Calculated properties

formula & case & theory & result \\
\hline
first intermediate in the aqueous cleavage of the Si-P bond of SiF3-PH2 (a cluster model of phosphorus-doped silicon) by water & 3 further explicit waters, in pure water, associative path; at this point: adduct & ωB97M-V/SMD//B3LYP-D4 & Wiberg bond index of the Si–P bond to the leaving group 0.91; IAO partial charge of the central Si 1.76 e; IAO partial charge of the leaving phosphorus atom -0.22 e; Wiberg bond order of the new Si–O bond 0.56 \\
second transition state in the aqueous cleavage of the Si-P bond of SiH2(OH)-PH2 (a cluster model of phosphorus-doped silicon) by OH⁻ with N(CH3)4⁺ & 3 further explicit waters, etchant at 1 mol/L, its parts already together, associative path; at this point: Si-P breaks & ωB97M-V/SMD//B3LYP-D4 & Wiberg bond index of the Si–P bond to the leaving group 0.25; IAO partial charge of the central Si 1.29 e; IAO partial charge of the leaving phosphorus atom -0.68 e \\
second transition state in the aqueous oxidation of the Si-P bond of SiH2(OH)-PH2 (a cluster model of phosphorus-doped silicon) by H2SO5 & 3 further explicit waters, etchant at 1 mol/L, its parts already together, multistep oxidation; at this point: 2 H transfers & ωB97M-V/SMD//B3LYP-D4 & Wiberg bond index of the Si–P bond to the leaving group 0.79; IAO partial charge of the central Si 1.02 e; IAO partial charge of the leaving phosphorus atom 0.96 e \\